First-principles data

Q³ α-cristobalite SiO₂(101) surface (4.9 SiOH nm⁻²), band of the Si-O stretch of OH bonded to Si (mixed with the motion of the slab's own bonds; 5 modes per cell) at the reacting site after the step O-HfCl3* + Me2NNH2 → O-HfCl2(NHNMe2)* + HCl (earlier: HfCl4 binds at O-H and loses Cl as HCl), 1.6 nm² cell by PBEsol (remark: the product may have lower forms) => mean length of the stretching bonds 1.631 Å